Simulation summary

adsorbed atomic F layer on the Rh(100) face, 10.4 × 10¹⁴ F atoms/cm² | r2SCAN+rVV10 on rescaled rev-vdW-DF2 geometries (remark: the same calculation in rev-vdW-DF2 missed its lab check on pure metals) | average binding energy per F with μ_F = E(HF, g) − ½ E(H2, g), negative if exothermic -0.19 eV